Formula  Symmetry  Case  Method  max. stable charge state q [e]  Lowest thermodynamically stable charge state [e]
alpha-quartz SiO2  P3221  Sn on Si's site  r2SCAN with HSE06 band edges  1  -2